DFT results

Q: What does DFT-r2SCAN give for tetragonal Sc3Zr2N5 (scandium zirconium nitride) (I4/mmm, No. 139)?
A: The enthalpy of formation is -2.1 eV per atom.

Q: What does DFT-r2SCAN give for Ti3NbN4 (P-3m1)?
A: The enthalpy of formation is -1.8 eV per atom.

Q: What does DFT-r2SCAN give for rhombohedral intermetallic Zr3MnFe8 (R3m, No. 160)?
A: The enthalpy of formation is -0.2 eV per atom.

Q: What does DFT-r2SCAN give for Cs3KHf2O6 (P63/mcm)?
A: The enthalpy of formation is -2.6 eV per atom.

Task: estimate the r2SCANh result for triclinic NaReO4 (sodium rhenium oxide) (P-1, No. 2).
Answer: enthalpy of formation -1.9 eV per atom
As measured, NaReO4 (I41/a) has a formation enthalpy of -1042 kJ/mol, or -1.8 eV/atom (298.15 K).

Task: estimate the DFT-r2SCAN result for monoclinic Zn2Ge5N8 (P21/m, No. 11).
Answer: enthalpy of formation -0.2 eV per atom

Task: estimate the DFT-r2SCAN result for cubic intermetallic DyLu3Hg4 (Im-3m, No. 229).
Answer: enthalpy of formation -0.5 eV per atom

Task: estimate the r2SCAN+rVV10 result for chalcopyrite ZnGeSb2.
Answer: enthalpy of formation 0.0 eV per atom

Task: estimate the DFT-r2SCAN result for LuTaC2 (R-3m).
Answer: enthalpy of formation -0.8 eV per atom

Task: estimate the DFT-HSE06 result for hexagonal Y2O2S (P63/mmc, No. 194).
Answer: enthalpy of formation -3.4 eV per atom

Q: What does DFT-r2SCAN give for rhombohedral Ba2BiCdO6 (barium bismuth cadmium oxide) (R-3, No. 148)?
A: The enthalpy of formation is -1.8 eV per atom.

Q: What does optB86b-vdW give for (SF3)(BF4) (R3)?
A: The enthalpy of formation is -2.2 eV per atom.
When (SF3)(BF4) (phase not stated) is measured, the formation enthalpy is -2025 kJ/mol (298 K).

Q: What does HSEsol give for BiAsO3 (Cc)?
A: The enthalpy of formation is -1.2 eV per atom.

Task: estimate the DFT-r2SCAN result for Sc2InS4 (Fd-3m).
Answer: enthalpy of formation -1.7 eV per atom

Task: estimate the r2SCAN+rVV10 result for rhombohedral intermetallic CdIn (R-3m, No. 166).
Answer: enthalpy of formation 0.0 eV per atom

Q: What does DFT-r2SCAN give for CsCl-type AgLi (Pm-3m, No. 221)?
A: The enthalpy of formation is -0.2 eV per atom.

Task: estimate the DFT-r2SCAN result for rhombohedral ZnB3As3Se (R3m, No. 160).
Answer: enthalpy of formation 0.1 eV per atom

Task: estimate the DFT-PBEsol result for W2ReO8F (C2/m).
Answer: enthalpy of formation -2.1 eV per atom

Task: estimate the DFT-r2SCAN result for Au4Ga3 (I-43d).
Answer: enthalpy of formation -0.1 eV per atom

Task: estimate the DFT-r2SCAN result for tetragonal ScCo2B2 (scandium cobalt boride) (I4/mmm, No. 139).
Answer: enthalpy of formation -0.6 eV per atom

Q: What does r2SCAN+rVV10 give for tetragonal AgHg2AlTe4 (silver mercury aluminum telluride) (I-42m, No. 121)?
A: The enthalpy of formation is -0.3 eV per atom.

Task: estimate the DFT-HSE06 result for orthorhombic intermetallic RuOsAl4 (F222, No. 22).
Answer: enthalpy of formation -0.8 eV per atom

Task: estimate the DFT-r2SCAN result for tetragonal ScAsSe (P4/nmm, No. 129).
Answer: enthalpy of formation -1.4 eV per atom

Q: What does DFT-r2SCAN give for hexagonal intermetallic Sr6NiIn2 (P-62m, No. 189)?
A: The enthalpy of formation is -0.2 eV per atom.